First-principles data

r²SCAN+rVV10 predicts that the band of the torsion of OH bonded to Ga (one mode per cell) at the reacting site before the step O-H* + SiH3(NiPr2) → O-SiH3* + HNiPr2 on InGaZnO₄ (amorphous, surface OH: 6.9 nm⁻²) (1.2 nm² cell) (remark: such values missed their lab check in r2SCAN+rVV10; one small patch, and a learned potential made the glass) has a harmonic wavenumber of 520 cm^-1 and a harmonic wavenumber after deuteration (H → D) of 376 cm^-1. PBEsol at r²SCAN's lattice predicts that Sc on Si's site next to Si on C's site in 4H-SiC (P63mc) (4H polytype, charge +3, Cs symmetry, local vibrational mode: the 2nd highest of 3, mostly of atoms other than the defect's Si, in a phonon gap) (remark: its lab check passed, but had no case like this) has a harmonic wavenumber of 683 cm^-1. PBEsol predicts that the band of the skeletal bend at CH bonded to two C and Ru (mixed with the antisymmetric Ru-C stretch of CH bonded to two C and Ru; the lower in wavenumber of 2 such; one mode per cell) at the reacting site after the step Si-H* + Ru(EtCp)(dmpd) → Si-Ru(EtCp)* + Hdmpd (dmpd = 2,4-dimethylpentadienyl) on H-terminated Si(100)-(2×1) (one H per dimer atom) (1.2 nm² cell) (remark: the product may have lower forms) has a harmonic wavenumber of 558 cm^-1. PBEsol at r²SCAN's lattice predicts that a defect pair of aluminum incorporated on the yttrium sublattice and an oxygen monovacancy (Al_Y–V_O) in cubic Y₂O₃ (Ia3̄) (charge +2, C1 symmetry, local vibrational mode: the 3rd highest of 3) (remark: its lab check passed, but had no case like this; the structure may be metastable in r2SCAN; may lie within the host's longitudinal optical band) has a harmonic wavenumber of 611 cm^-1.